Computed values

rhombohedral ZnInGaO$_4$ (indium gallium zinc oxide) (space group R3m, rhombohedral), Fe at the Zn position, ordered approximant, q = +2 defect with 4 unpaired e⁻, 1E20 defects/cc, free-carrier scattering not included by r2SCAN + T-matrix and Boltzmann transport (remark: this method missed its lab check on dopants that give free carriers; the defect's scattering is probably a little low; leaves out scattering by the defect's spin or reorientation; the real, disordered material conducts heat much less well) -> average defect scattering rate of 0.5 THz phonons from the force-constant difference alone 0.022 ns⁻¹, average defect scattering rate of 1.5 THz phonons from the force-constant difference alone 2.8 ns⁻¹